First-principles data

Cd23PtSe24 [C2/m] by HSE => density 6.83 g/cm³, energy above competing phases 154 meV/atom
Au6PdTl [I4/mmm] by r²SCAN => volume 17.9 Å³/atom
Nb2Re [I4/mmm], (105)-oriented surface by r²SCAN => surface energy 3.01 J/m2
Bi12Ga11NiO48 [Cmmm] by HSE => energy of formation -1.13 eV/atom
Ag2ZnSnS4 [I-42m] by r²SCAN => shear modulus 18 GPa, Young's modulus 49 GPa
Be4Se5Zn [P21] by r²SCAN+rVV10, without spin-orbit coupling, at 300 K => density-of-states mass of the electrons 1.88 mₑ, density-of-states mass of the holes 1.34 mₑ
O8Th3Zr [R-3m], (10-14)-oriented surface by r²SCAN => ionization energy 5.92 eV
GaInTi6 [P-6m2], (30-31)-oriented surface by r²SCAN => surface energy 1.83 J/m2